{"compound": "monoclinic Al3As4BGa2N2", "space_group": "#8", "method": "PET-MAD-S 1.6 (machine-learned potential)", "remark": "doubtful: the cell and its end members may not have kept one structure", "energy of mixing from GaB2NAs2 and GaAl2NAs2 in the P3m1 structure [meV/atom]": 76.94}